DFT results

AgAsCuO4 (space group I-4), neutral silver-on-copper antisite (Ag_Cu), vs. pure elements, 28 atoms/cell by GGA-PBEsol → defect formation enthalpy ΔHf 1.00 eV
SrCa4Ag2 (space group P21/m), neutral Ag vacancy (next to 6 Ca and 3 Sr), 28-atom cell by r²SCAN → average outward movement of the atoms coordinating the defect site 0.053 Å, largest displacement of a host atom 0.158 Å
Al2Pt3 (10-10) surface (space group P6_3/mmc), film 9.3 angstroms in thickness by r²SCAN → electronic density of states near the Fermi level (within about 0.2 eV) 0.314 states/eV per atom
Ga2S2Te (space group I4_1md), selenium incorporated on the tellurium sublattice (Se_Te), 1-in-6 replacement by HSE → theoretical width of the largest electronic gap close to EF 3.005 eV, theoretical occupied-unoccupied gap 3.005 eV